DFT results

Task: estimate the transition-state theory on rev-vdW-DF2//r2SCAN+rVV10 result for the reaction Hf(NMe2)4 → C8H23HfN4* + H* (by C-H scission, on the surface's metal atoms; Hf(NMe2)4 = tetrakis(dimethylamido)hafnium) at a full inhibitor layer of aniline (bound by aniline → C6H6N* + ½ H2; 3.9 per nm²), less one molecule per cell, on uncovered cubic TaN(100) in a distorted form (lateral cell area 1.54 nm², under 10 Pa of gas) (remark: not checked against measurements; from a constrained structure, not a true saddle; its electronic state is in doubt; the ideal slab's distortion is peculiar to this cell; with estimated vibrations).
Answer: Arrhenius activation energy of the reaction from the adsorbed state at 250 °C 1.20 eV, log10 of the rate constant from the adsorbed state in s⁻¹ at 250 °C -5.0, log10 k_r (reverse reaction, k_r in s⁻¹) at 250 °C -6.7 and log10 of the reactive sticking probability at 250 °C -17.2

Task: estimate the transition-state theory on rev-vdW-DF2//r2SCAN+rVV10 result for the reaction [C8H17S]* + HfCp(NMe2)3 → NMe2* + [C8H17S]Hf(C5H5)(NMe2)2 (HfCp(NMe2)3 = (cyclopentadienyl)tris(dimethylamido)hafnium) at a full inhibitor layer of 1-octanethiol (bound by OctSH + OH* → C8H17S* + H2O; 4.2 per nm²) on amorphous HfO2 with 6.7 OH per nm² (1.19 nm² cell, gas at 10 Pa) (remark: not checked against measurements; from a constrained structure, not a true saddle; one patch of a glass that a learned potential made; with estimated vibrations).
Answer: Arrhenius activation energy of the reaction from the adsorbed state at 250 °C 4.55 eV, log10 of the rate constant from the adsorbed state in s⁻¹ at 250 °C -35.7 and log10 of the reactive sticking probability at 250 °C -49.8

Task: estimate the transition-state theory on rev-vdW-DF2//r2SCAN+rVV10 result for the reaction O-H* + Ru(acac)2(CO)2 → O-Ru(acac)(CO)2* + Hacac (Ru(acac)2(CO)2 = bis(acetylacetonato)dicarbonylruthenium) at a full inhibitor layer of (dimethylamino)trimethylsilane (bound by SiMe3(NMe2) + H* → SiC3H9* + C2H7N; 2.8 per nm²), less one molecule per cell, on amorphous SiO2 with 4.1 OH per nm² (1.45 nm² cell, gas at 10 Pa) (remark: not checked against measurements; crowded by its periodic images; from a constrained structure, not a true saddle; one patch of a glass that a learned potential made; the slab has a lower form; the top may be a constrained point on the way into the layer; with estimated vibrations).
Answer: Arrhenius activation energy of the reaction from the adsorbed state at 250 °C 1.08 eV and log10 of the rate constant from the adsorbed state in s⁻¹ at 250 °C 0.7

Q: What does transition-state theory on rev-vdW-DF2//r2SCAN+rVV10 give for the reaction Ru(chd)(CO)3 → Ru(chd)(CO)2* + CO* (Ru(chd)(CO)3 = tricarbonyl(1,3-cyclohexadiene)ruthenium) at a full inhibitor layer of trimethoxy(propyl)silane (bound by Si(nPr)(OMe)3 → SiC5H13O2* + CH3O*; 1.7 per nm²), less one molecule per cell, on TiN (100), bare (lateral cell area 1.78 nm², under 10 Pa of gas) (remark: not checked against measurements; with estimated vibrations)?
A: The Arrhenius activation energy of the reaction from the adsorbed state at 250 °C is 0.71 eV, the log10 of the rate constant from the adsorbed state in s⁻¹ at 250 °C is 6.3, the log10 k_r (reverse reaction, k_r in s⁻¹) at 250 °C is 8.5 and the log10(forward TOF / s⁻¹) at 250 °C, without the back reaction is -3.0.